Calculations on rutile-type F2V (under biaxial strain of -1% in the (001) plane) with PBE+U yield a lowest optical-branch frequency at the BZ center (negative for an imaginary mode) of 54.00 1/cm.

Calculations on a sheet of HfSiTe with SevenNet-0 (machine-learned potential) yield a lowest optical-branch frequency at the BZ center (negative for an imaginary mode) of 41.50 1/cm.

Calculations on AgBiCuPd (space group F-43m) with PET-MAD-S 1.6 (machine-learned potential) yield a lowest optical-branch frequency at the BZ center (negative for an imaginary mode) of 68.54 1/cm.

With DFT (PBE), we obtain for CuGaSSe (space group Cc) (+1.5% equibiaxial strain in (001), other strain components zero) a lowest optical-branch frequency at the BZ center (negative for an imaginary mode) of 70.25 1/cm.

With SCAN, we obtain for YRuBi (space group F-43m) a lowest optical-branch frequency at the BZ center (negative for an imaginary mode) of 108.0 1/cm.

With PET-MAD-S 1.6 (machine-learned potential), we obtain for BrNPb2 (space group R-3m) a lowest optical-branch frequency at the BZ center (negative for an imaginary mode) of 52.20 1/cm.

With PET-OMat-S (machine-learned potential), we obtain for NbO6Sr2V (space group P4/mmm) a lowest optical-branch frequency at the BZ center (negative for an imaginary mode) of -97.28 1/cm.

Calculations on ZrSnS4 (space group P2/m) (-1% uniaxial strain along [001]) with DFT (LDA) yield a lowest optical-branch frequency at the BZ center (negative for an imaginary mode) of 45.04 1/cm.